| crystal | symmetry | case | experiment | method | remark | bulk modulus [GPa] |
|---|---|---|---|---|---|---|
| CaAlF6 | Fm-3m | - | - | PET-MAD-S 1.6 (machine-learned potential) | - | 65 |
| ZrTa3 | Fm-3m | - | - | HSE | - | 164 |
| TaCoSi | F-43m | - | - | PET-OMat-S (machine-learned potential) | - | 192 |
| TaVCo | P4/nbm | - | - | GGA-PBEsol | - | 230 |
| TiMo6 | Fmmm | - | - | EAM (force field) | - | 230 |
| MgTi3Fe8 | R3m | - | - | EAM (force field) | - | 174 |
| BaAg2SnSi | I4mm | - | - | PET-OMat-S (machine-learned potential) | - | 52 |
| Zr2PtSi2 | Immm | - | - | r²SCAN | - | 175 |
| NbAu3Zn2 | P4/mmm | - | - | PET-OMat-S (machine-learned potential) | - | 127 |
| BaAg2 | P6/mmm | - | - | GGA-PBEsol | - | 39 |
| Co4Pd | I4/mmm | - | - | MEAM (force field) | - | 221 |
| Nb2Ga | I4/mmm | - | - | GGA-PBEsol | - | 173 |
| GeSi3 | P-4m2 | - | - | MACE-MPA-0 (machine-learned potential) | - | 80 |
| TlAuCdS2 | P2/c | lattice fixed to that of TlAgCdS2 | - | PET-MAD-S 1.6 (machine-learned potential) | - | 22 |
| Ba2CdPBi | Cmc21 | - | - | MACE-MPA-0+D3(BJ) (machine-learned potential) | - | 36 |
| zirconium monosilicide (ZrSi) | Cmmm | lattice fixed to that of TiSi | - | r²SCAN | - | 262 |
| Nb4W2RuCu | R-3m | - | - | r²SCAN | - | 224 |
| ordered Sc0.4Al0.4Ga0.2N | R-3m | - | - | PBEsol0 | - | 254 |
| Au2Cr2O7 | C2/m | - | - | SevenNet-0 (machine-learned potential) | doubtful: it relaxed to a cell whose proportions differ from the given one's by over 8% | 27 |
| BaMgZn2 | R3m | - | - | GGA-PBEsol | - | 32 |
| Al3S4 | Cmmm | - | - | PET-MAD-S 1.6 (machine-learned potential) | - | 74 |
| germanium(II) bromide (GeBr2) | P-3m1 | - | - | vdW-DF-C09 | - | 23 |
| MgY | Pm-3m | lattice fixed to that of MgLa | unstrained MgY (Pm-3m): bulk modulus 42 GPa (Voigt average from measured stiffnesses) | HSE | - | 26 |
| Ru4IrCu3Al8 | Amm2 | - | - | PET-OMat-S (machine-learned potential) | - | 164 |